Computed values

We ran PBEsol on the point defect Sb_Ge (site 5 of 5) in Ge5Si7 [R3] (site fraction 1/10) and found that its lattice parameter a is 6.820 Å, its lattice parameter c is 19.32 Å, its average distance from the impurity site to the 4 nearest atoms is 2.596 Å and its atomic volume change ΔΩ/Ω_0 is 2.063 %.

When the point defect Ga_Li (next to 4 Li, 1 Na and 3 Sc) in NaLi6Sc [R-3m] (site fraction 1/24) is calculated with PBEsol, the lattice parameter a is 4.949 Å, the lattice parameter c is 24.71 Å, the average distance from the impurity site to the 8 nearest atoms is 2.844 Å and the atomic volume change ΔΩ/Ω_0 is -1.559 %.

We ran PBEsol on Si substituting for N in nitratine (NaNO3) [R-3c] (25% Si) and found that its lattice parameter a is 5.216 Å, its lattice parameter c is 16.50 Å, its average distance from the impurity site to the 3 nearest atoms is 1.573 Å and its atomic volume change ΔΩ/Ω_0 is 4.468 %.

When the point defect Ge_As in ordered AlSb0.5As0.5 [P-4m2] (site fraction 1/8) is calculated with PBEsol, the lattice parameter a is 4.186 Å, the lattice parameter c is 5.947 Å, the average distance from the impurity site to the 4 nearest atoms is 2.474 Å and the atomic volume change ΔΩ/Ω_0 is 0.139 %.